Computed values

Crystal & Symmetry & System & Theory & Remark & Result \\
\hline
gas-phase insertion reaction of GeH$_{2}$ with SiCl(CH$_{3}$)$_{3}$ giving CH$_{3}$Si(CH$_{3}$)$_{2}$GeH$_{2}$Cl & - & - & ωB97M-V//ωB97X-D3(BJ) & this method missed its lab check on activation energies & activation enthalpy at 298 K (from separated reactants, singlet path) 21.6 kJ/mol \\
hydroxylated α-cristobalite SiO$_{2}$(101) (single silanols, 4.9 OH/nm²) & - & band of the N-C stretch of CH2 bonded to C and N (mixed with the N-C stretch of CH3 bonded to N; one mode per cell) at the reacting site before the step O-Hf(NEtMe)(OH)2* + H2O → O-Hf(OH)3* + HNEtMe (earlier: Hf(NEtMe)4 binds at O-H and loses NEtMe as HNEtMe, then H2O replaces the grafted group's NEtMe with OH, releasing HNEtMe (twice)), 1.6 nm² surface cell & PBEsol & - & mean length of the stretching bonds 1.453 Å \\
amorphous In-Ga-Zn oxide (In:Ga:Zn = 2:1:3) & - & O atom (bonded to 1 In, 2 Ga and 1 Zn at 1.89 to 2.32 Å), defect-free, quenched sample 3 & r²SCAN with semicore states & such values missed their lab check; a learned potential made the glass & quadrupole coupling C_Q of ¹⁷O -1.85 MHz \\
interstitial molecular H$_{2}$ in amorphous gallium zinc oxide (Ga:Zn = 5:1) & - & sites beside voids, averaged & HSE06 + transition-state theory with r²SCAN prefactors & a learned potential made the glass; not checked against measurements & log10 of the lowest-barrier hop's rate per second (charge 0, from H2 to one H on metal and a hydroxyl, at 100 °C) 0.5 \\
rutile SnO2 & P42/mnm & Au on Sn's site, in its lowest form at each charge & r2SCAN & the spin is unsure; not checked against measurements & relaxation volume (charge -1, Fermi level at the valence band top) 5.7 Å³; relaxation volume (charge -1, Fermi level at the conduction band bottom) -2.9 Å³ \\
S in place of one Ti atom 1.3 Å below the Si-terminated C49-TiSi2(021) surface & - & axes a < c < b, S relaxes off the site & BEEF-vdW on rescaled rev-vdW-DF2 geometries & the same calculation in rev-vdW-DF2 missed its lab check on pure metals; the real surface would probably be partly covered by its own adatoms; metastable, as the impurity lies lower away from the site & substitution energy (S taken from gaseous H2S minus H2, Ti returned to solid Ti) 2.18 eV \\
cubic diamond (C) & - & Mg$_{C}$–V$_{C}$ pair, charge -2, spin 1, about D3d symmetry, nucleus: C with 4 C at 1.53 to 1.55 Å, 2.43 Å from the atom with the most spin, mean of 6 alike & PBEsol on HSE06 geometries & - & isotropic ¹³C hyperfine coupling a 6.29 MHz; axial ¹³C hyperfine coupling b (A∥ = a + 2b) 1.05 MHz; net spin on the atom (in its Voronoi cell) 0.015 electrons \\
bare Si(111), with adatoms and rest atoms (2×2) & - & etch step PF3(g) → F (on 1 Si) + PF2 (on 1 Si), with the surface's Si-Si and Si-Si parted, and Si-Si formed (PF3 breaking its P-F bond), 1.54 nm² cell & HSE06-D3(BJ)//r²SCAN+rVV10 & not checked against measurements; a lower path may exist & activation barrier (from the adsorbed state) 1.01 eV; transition-state energy (relative to the separated reactants) 0.59 eV; reverse barrier 2.50 eV; overall barrier (largest rise from any state to a later one) 1.01 eV \\
V$_{2}$AlC & P6$_{3}$/mmc & point defect Pd$_{i}$ & RPBE on r²SCAN geometries & not checked against measurements & solution energy (against bulk Pd) 1.91 eV \\
freestanding (001)-oriented monoclinic Hf$_{0.5}$Zr$_{0.5}$O$_{2}$ (P21/c) thin film with a thickness of 6 cation layers & - & 2×1 lateral cell, Hf and Zr alternating plane by plane, bare surfaces, 2 Gd on Hf sites and 1 O vacancy per 53 Å² cell, dopants in the second cation layer in from the face with the lower vacuum level before doping & r²SCAN+rVV10 & not checked against measurements; includes a lasting rearrangement of the host; the k-mesh can miss a band edge; 4f levels left out & ionisation energy (face with the higher vacuum level before doping) 8.11 eV; ionisation energy (face with the lower vacuum level before doping) 7.05 eV; electron affinity (face with the higher vacuum level before doping) 4.21 eV; electron affinity (face with the lower vacuum level before doping) 3.16 eV; calculated band gap (counting any surface states) 3.90 eV \\
Au & Fm-3m & F bound to a monovacancy, vacancy creation plus F insertion from a F$_{2}$ gas reservoir, F–Au coordination number 12 & RPBE on rescaled r²SCAN geometries & not checked against measurements; it has a very soft mode at the vacancy, so its vibrations are rough & solution energy (with zero-point energy from r2SCAN) -0.74 eV \\
hydroxylated m-HfO$_{2}$(-111) with 2.3 terminal and 2.3 bridging OH groups per nm² & - & band of the antisymmetric C-F stretch of CF bonded to C and two F (the higher in wavenumber of 2 such; one mode per cell) at the reacting site after the step OH* + CF3COOH → O2CCF3* + H2O, 1.3 nm² surface cell & PBEsol & such values missed their lab check in r2SCAN+rVV10; the product may have lower forms & harmonic wavenumber 1192 cm-1 \\
clean Ir(111) & - & ordered monolayer of the thiol C11H22S (R-SH → RS* + ½ H2, R = undec-10-enyl), 5.24 molecules/nm², 1 per cell & r²SCAN+rVV10 on rev-vdW-DF2 geometries & this kind of calculation missed its lab check; such changes were mostly too negative & change in work function on coating -1.89 eV \\
hydroxylated bixbyite In$_{2}$O$_{3}$(111) surface with 3.4 bridging OH groups per nm² & - & surface In atom (bonded to 5 O, and to N of the adsorbate; 1.1 Å below the adsorbate-free surface's top heavy atom; one of 2 alike) beside the adsorbed product of the step O-H* + Ti(NMe2)4 → O-Ti(NMe2)3* + HNMe2, at a coverage of 0.56/nm² & r²SCAN ΔSCF on r²SCAN+rVV10 geometries & its lab check passed, but had no case like this; the product may have lower forms & core-level In 3d5/2 binding-energy shift (relative to the substrate's own line) -0.12 eV; initial-state part of the In 3d5/2 shift (relative to the substrate's own line) -0.10 eV; final-state (screening) part of the In 3d5/2 shift (relative to the substrate's own line) -0.02 eV \\
OH-terminated amorphous InGaZnO$_{4}$ (6.9 OH nm⁻²) & - & reaction O-H* + ZrCl4 → O-ZrCl3* + HCl (first ligand exchange), cell area 1.16 nm² & r²SCAN+rVV10 & one patch of a glass that a learned potential made; other bonds change too & length of the new Zr-O bond in the product 1.91 Å \\
anatase TiO2 with 1 Be for Ti and 1 W for Ti in 16 formula units & - & lowest arrangement found, stress-free, space group P1, the ideal anatase cell's axes a ≤ b & LDA & not checked against measurements & lattice constant a 3.738 Å; lattice constant b 3.766 Å; lattice constant c 9.405 Å; volume per formula unit 33.10 Å³; largest deviation of a cell angle from 90° 0.7 degrees \\
PtAl$_{2}$ & Fm-3m & fluorite-type, (001)[110] shear at a fixed pressure of 8 GPa, other stresses relaxed, stresses and strains counted from the 8 GPa hydrostatic state & r2SCAN & past the first instability in r2SCAN & distance between the Al-Al neighbours that the load stretches most (at 30.5% shear strain) 3.539 Å; distance between the Al-Al neighbours that the load stretches most (at 31.5% shear strain) 3.569 Å; distance between the Al-Al neighbours that the load stretches most (at 32.4% shear strain) 3.615 Å \\
initially bare W(110), after adding 14.2 F per nm² & - & one impact of a neutral 15 eV Ar atom, incident along the normal, aimed at a point 0.1 Å from the middle of the widest gap between the top atoms, on a line that passes 1.92 Å from F 1.6 Å above the top and 1.74 Å from F 1.2 Å above the top, slab at 0 K, depths below the host's highest atom, negative above it & r²SCAN molecular dynamics & one trajectory, not a mean & kinetic energy of the slab (at 1.3 fs) 0.00 eV; kinetic energy of the slab (at 8.9 fs) 0.00 eV; kinetic energy of the slab (at 16.6 fs) 0.02 eV; kinetic energy of the slab (at 24.4 fs) 0.42 eV; kinetic energy of the slab (at 35 fs) 2.78 eV; kinetic energy of the slab (at 41.5 fs) 3.73 eV \\
a bilayer of GaSe-type Ga2SeTe (Se-Ga-Ga-Te from the bottom) on SnSe2 sliding from AbC AccA to AbC BaaB stacking & - & sites lettered from the bottom, anions in capitals, strained to a common lattice & rev-vdW-DF2 & not checked against measurements & lattice constant 3.892 Å \\
amorphous In-Zn oxide (In:Zn = 1:3) & - & O atom (bonded to 4 Zn; 3.58 Å from the defect) at interstitial H (charge +1; as a hydroxyl; nearest metals Zn at 2.4 Å, Zn at 2.4 Å, Zn at 2.5 Å, Zn at 2.5 Å and In at 3.0 Å) & r2SCAN & not checked against measurements; a learned potential made the glass; includes a lasting rearrangement of the glass; without the cell's charged background, about 0.2 eV higher per unit of positive charge; with the core hole its sign may differ & initial-state O 1s binding-energy shift (relative to its element's mean in the defect-free film) -0.03 eV; initial-state O 1s binding-energy shift (relative to the same atom without the defect) 0.18 eV \\
alpha-AlF$_{3}$(11-20) & - & ligand transfer F* + SiCl2(CH3)2 → Cl* + SiFCl(CH3)2, which hands Cl to a top Al atom (originally bonded to 5 F), 1.39 nm² supercell & transition-state theory on ωB97M-V//r²SCAN+rVV10 & r2SCAN+rVV10 missed its lab check on barriers; the products lie above the transition state & log10 of the rate of crossing the barrier in s⁻¹ (from the gas at 1 Torr, per free site, 250 °C) 4.3; log10 of the rate of crossing the barrier in s⁻¹ (from the gas at 1 Torr, per free site, 350 °C) 3.5; log10 of the rate constant of crossing the barrier in s⁻¹ (from the adsorbed state, 150 °C) 5.4; log10 of the rate constant of crossing the barrier in s⁻¹ (from the adsorbed state, 250 °C) 6.7; log10 of the rate constant of crossing the barrier in s⁻¹ (from the adsorbed state, 350 °C) 7.5 \\
pre-reaction complex of the gas-phase protolysis HfF$_{4}$ + CH$_{3}$CH$_{2}$OH → Hf(CH$_{3}$CH$_{2}$O)F$_{3}$ + HF & - & multiplicity = 1 & ωB97X-D3(BJ) & - & H-F distance (bond that the reaction forms) 2.46 Å; H-F Mayer bond order (bond that the reaction forms) 0.00 \\
IrO$_{2}$ & P4$_{2}$/mnm & zinc diffusion via vacancies, substituting for Ir, as a complex with a vacant Ir site & r2SCAN & a structure wasn't relaxed in its final electronic state & Bader charge of Zn (at the transition state) 1.44 e; magnetic moment of Zn (at the transition state) 0.01 μB; relaxation volume (at the transition state) -0.2 Å³; shortest Zn-O distance (at the transition state) 1.92 Å \\
second transition state for Ti–O bond breaking in TiO$_{2}$ wet etching by aqueous Cl⁻ (cluster model Ti(OH)$_{3}$-OTi(OH)$_{3}$) & - & 3 further explicit waters, etchant at 1 mol/L, a path on which the metal first binds the new group; at this point: Ti-O breaks & ωB97M-V/SMD//B3LYP-D4 & - & Ti-O Wiberg bond order (bond to the leaving group) 0.03 \\
clean GaN(10-10) surface with an adsorbed Ni_4 cluster & - & no reaction with the surface & r²SCAN+rVV10 & this method missed its lab check & energy of the heaped or upright form less the flat-lying form 0.70 eV \\
reaction Cu(hfac)(cod)(g) + SiH4(g) → Cu(s) + SiH3OC(CF3)(CHC(CF3)(O))(g) + cod(g) + 1/2 H2(g) & - & cod: 1,5-cyclooctadiene, hfac: hexafluoroacetylacetonate & optB88-vdW//rev-vdW-DF2 & this method missed its lab check, putting depositions too far uphill & electronic reaction energy -0.22 eV; reaction free energy with each gas at 1 bar (200 °C) -0.70 eV; reaction free energy with each gas at 1 bar (300 °C) -0.81 eV; reaction free energy with each gas at 1 bar (400 °C) -0.91 eV \\
elementary step HCOOH* → CHOH* + O* on O-covered Ru(10-15) with 8.9 preadsorbed O atoms per nm² & - & supercell area of 1.35 nm² & RPBE//rev-vdW-DF2 & the layer rearranges into a higher form than its reference, and a lower one may exist; the barrier may be too high, as the path starts above the reactants' lowest state; the search may have missed a lower arrangement of the layer & reverse activation barrier from the separately adsorbed products 0.42 eV \\
the reaction SiH3Cl* → SiH2Cl* + H* on Ni-terminated δ-Ni2Si(100) (axes b < a < c) precovered with 5.7 Cl per nm² & - & 1.05 nm² cell & harmonic transition-state theory on RPBE//rev-vdW-DF2 & the layer rearranges into a higher form than its reference, and a lower one may exist; the barrier may be too high, as the path starts above the reactants' lowest state & log10 of the forward rate constant in s⁻¹ (200 °C) 7.8; log10 of the forward rate constant in s⁻¹ (300 °C) 8.7; log10 of the forward rate constant in s⁻¹ (400 °C) 9.4 \\
monoclinic ZrO2 & P21/c & Mg on Zr's site next to Mg on Zr's site, charge -2 & r2SCAN & such values missed their lab check & initial-state O 1s binding-energy shift from the perfect crystal (one atom 3.0 Å from the defect's centre, the higher in value of 2 sorts there) -0.53 eV; initial-state O 1s binding-energy shift from the perfect crystal (one atom 3.1 Å from the defect's centre, the lower in value of 2 sorts there) -0.75 eV; initial-state O 1s binding-energy shift from the perfect crystal (one atom 3.1 Å from the defect's centre, the higher in value of 2 sorts there) 1.95 eV; initial-state O 1s binding-energy shift from the perfect crystal (one atom 3.2 Å from the defect's centre) -0.67 eV; initial-state O 1s binding-energy shift from the perfect crystal (one atom 3.8 Å from the defect's centre) -0.69 eV; initial-state O 1s binding-energy shift from the perfect crystal (one atom 3.9 Å from the defect's centre) -0.52 eV \\
a-In–Ga–Zn–O with cation ratio In:Ga:Zn = 1:2:1 & - & 10 non-hydroxyl O atoms (those within 4 Å of the defect) at interstitial H (charge +1; as a hydroxyl; nearest metals Zn at 2.4 Å, Ga at 2.5 Å, In at 2.7 Å, Zn at 2.8 Å and Zn at 2.9 Å) & r2SCAN & not checked against measurements; a learned potential made the glass; without the cell's charged background, about 0.2 eV higher per unit of positive charge & mean initial-state O 1s binding-energy shift (relative to the same atoms without the defect) 0.18 eV \\
gaseous GeH2(PH3) & - & name: dihydrido(phosphine)germanium & binary-encounter-Bethe (BEB) theory on G0W0 levels//ωB97X-D3(BJ) & not checked against measurements & total electron-impact ionization cross section at 10 eV 0.608 Å²; total electron-impact ionization cross section at 12 eV 1.56 Å²; total electron-impact ionization cross section at 15 eV 3.20 Å²; total electron-impact ionization cross section at 20 eV 5.85 Å²; total electron-impact ionization cross section at 30 eV 8.93 Å²; total electron-impact ionization cross section at 50 eV 10.5 Å² \\
V_O defect in the interface region of a-ZrO$_{2}$ on a-SiO$_{2}$ & - & 4.1 Å deep in the a-SiO$_{2}$ layer measured from interface 2, bonded to 2 Si & r2SCAN & one site in one model; a metastable level in HSE06; the same calculation in HSE06 missed its lab check & transition level above valence band of amorphous ZrO2 (+1/0) 0.64 eV \\